Simulation summary

monoclinic Mg2Zn4Se5Te (Cm) by HSE06 -> calculated electronic band gap 2.09 eV